Crystal, Space group, Case, Functional, Result
SrMg₂I₆, -, "point defect Br_I (next to 2 Mg and 1 Sr) in a sheet, sublattice concentration 1/18", HSE12s, EA 2.69 eV
Zr₆VSb₂, P31m, -, r2SCAN+SOC, average DOS within approximately ±0.4 eV of the Fermi level 0.816 states/eV per atom